compound  symmetry  case  functional  energy of formation [eV/atom]  experimental value
RuV2O6  P-1  -  r²SCAN+U  -1.86  -
MgMnFeS3  Pnma  -  r²SCAN+rVV10  -1.00  -
NbFe2Rh3  P4/mmm  -  r²SCAN  -0.36  -
InTiF4  Cmc21  -  r²SCAN+U  -3.05  -
PtSnO  P21  -  r²SCAN+rVV10  -1.13  -
CuGaP  Pmm2  spin-restricted  r²SCAN+rVV10  -0.31  -
ZrSi4  Cmcm  -  r²SCAN  -0.22  -
NaCl-type SnSe  -  -  vdW-DF3-opt2  -0.46  SnSe (Pnma): formation enthalpy -94.1 kJ/mol (298 K)
Hf5Nb3  P3m1  -  r²SCAN  0.08  -
Mg3Pd5Ti3O19  P-1  -  r²SCAN+U  -1.88  -
AlSnAsO4  R3m  -  r²SCAN+rVV10  -1.82  -
Zr4V3CrAs4  Pm  -  r²SCAN  -0.92  -